First-principles data

| crystal | functional | lattice parameter along the a axis [Å] | measured |
|---|---|---|---|
| CsCl-type ZrIr | OFR2 | 3.279 | a = 3.318 Å (B2) |